Computed values

formula	case	theory	remark	quadrupole coupling C_Q of ⁶⁷Zn [MHz]
amorphous InGaZnO4 (cooled at 270 K/ps)	Zn atom (bonded to 4 O; 2.84 Å from the defect) at interstitial H (charge +1; as a hydroxyl; nearest metals Zn at 2.6 Å, Ga at 2.7 Å, In at 2.7 Å, Zn at 2.7 Å and Zn at 2.8 Å)	LAK on r²SCAN geometries	such values missed their lab check; a learned potential made the glass	22.0